Computed values

At the r²SCAN level, rhombohedral Cd$_3$Sn$_2$Se$_3$Te$_2$ (#160) shows an E$_{form}$ of -0.4 eV per atom.

At the AM05 level, Cs2SrTe2 (Ibam) (remark: doubtful: it includes the strain energy of another functional's geometry) shows an E$_{form}$ of -1.4 eV per atom.

According to LDA, cubic Ni$_7$Rh (#225) has an E$_{form}$ of 0.0 eV per atom.

At the PBEsol level, tetragonal Zn$_2$Pt$_2$La (#123) shows an E$_{form}$ of -0.8 eV per atom.

According to r²SCAN+SOC, AuAg4 (I4/m) has an E$_{form}$ of 0.0 eV per atom.

At the LDA level, cubic TaPbO$_3$ (#221) (remark: doubtful: it includes the strain energy of another functional's geometry) shows an E$_{form}$ of -2.5 eV per atom.

According to optPBE-vdW, TaV2C2 (R-3m) has an E$_{form}$ of -0.6 eV per atom.

According to PBEsol, Na5HF4 (C2/m) has an E$_{form}$ of -2.2 eV per atom.

At the HSE06 level, C4H7BrINO2 (Cc) shows an E$_{form}$ of -0.4 eV per atom.

According to WC, TlIn4I5 (R-3m) has an E$_{form}$ of -0.8 eV per atom.

According to r²SCAN+SOC, orthorhombic Ag$_3$PdLa$_4$ (#25) (remark: doubtful: it includes the strain energy of another functional's geometry) has an E$_{form}$ of -0.4 eV per atom.

According to r²SCAN, monoclinic Ni$_3$Fe$_4$Cr (#5) (remark: doubtful) has an E$_{form}$ of 0.0 eV per atom.

According to MS2, Cd2HgO3 (Imm2) (remark: doubtful: it includes the strain energy of another functional's geometry) has an E$_{form}$ of -0.7 eV per atom.

At the MACE-MPA-0 (machine-learned potential) level, tetragonal Al$_2$GaIn$_2$P$_5$ (#119) shows an E$_{form}$ of -0.4 eV per atom.

According to r²SCAN, monoclinic Zr$_5$VC$_6$ (#12) has an E$_{form}$ of -0.9 eV per atom.

According to PBEsol, Mo2PtNiSi2 (F-43m) has an E$_{form}$ of 0.0 eV per atom.

At the PBEsol level, AlTi4W5 (P4/mmm) shows an E$_{form}$ of 0.1 eV per atom.

At the rVV10 level, C6Cl2Sb2S4 (P21/c) shows an E$_{form}$ of 0.1 eV per atom.

At the r²SCAN level, monoclinic ZnNa$_2$SiS$_4$ (#7) shows an E$_{form}$ of -1.1 eV per atom.

At the PBEsol level, triclinic InAlIr$_2$O$_8$ (#2) shows an E$_{form}$ of -1.4 eV per atom.

According to SevenNet-l3i5+D3(BJ) (machine-learned potential), tetragonal LiO$_2$F (#138) has an E$_{form}$ of -0.2 eV per atom.

At the r²SCAN level, rhombohedral Ga$_2$ZnCuSc$_4$ (#166) shows an E$_{form}$ of -0.5 eV per atom.

According to HSE06, PbGeS2 (P4/mmm) (remark: doubtful: it includes the strain energy of another functional's geometry) has an E$_{form}$ of -0.2 eV per atom.

According to r²SCAN+SOC, Sc2Ti2BiSb (Cmmm) (remark: doubtful: it includes the strain energy of another functional's geometry) has an E$_{form}$ of -0.6 eV per atom.